Computed values

When the reaction Mo(C6H6)2* → Mo(cyclo[CCHCHCHCHCH])(C6H6)* + H* on Mo(110) precovered with 11.4 O per nm² (1.75 nm² cell) is calculated with optB88-vdW//rev-vdW-DF2 (remark: the same calculation in rev-vdW-DF2 missed its lab check on clean surfaces' barriers; the layer rearranges into a higher form than its reference, and a lower one may exist; the layer has a lower arrangement that the search missed; the barrier may be too high, as the path starts above the reactants' lowest state), the transition-state energy relative to the separately adsorbed products is 2.56 eV. We ran r²SCAN+rVV10//rev-vdW-DF2 on Si2H6(ads) → 2 SiH3(ads) on Rh(111) with 6.0 preadsorbed Cl atoms per nm² (1.01 nm² surface supercell) (remark: the same calculation in rev-vdW-DF2 missed its lab check on clean surfaces' barriers; a bond is so stretched that an adsorbate may be little more than its pieces; an adsorbed state may be short-lived; the path may rise further; only an estimate, as no saddle converged; the slab's lower magnetic state isn't used; further bonds break past the saddle) and found that its transition-state energy relative to the separately adsorbed products is 3.89 eV.